Simulation summary

1. Sr<sub>2</sub>GaVO<sub>6</sub> (Fm-3m): PET-OMat-S+D3(BJ) (machine-learned potential) (remark: without LO-TO splitting) highest zone-center phonon 805 cm-1
2. ordered Cd<sub>0.5</sub>Hg<sub>0.5</sub>Te (P-4m2), at a pressure of 1 GPa: Stillinger-Weber (force field) (remark: without LO-TO splitting) highest zone-center phonon 198 cm-1
3. GaInBN<sub>3</sub> (P3m1): MACE-MPA-0 (machine-learned potential) (remark: without LO-TO splitting) highest zone-center phonon 1035 cm-1
4. BaCaMg4As4 (P2/m), -1.6% biaxial strain in the (001) plane: DFT (PBEsol) (remark: without LO-TO splitting) highest zone-center phonon 310 cm-1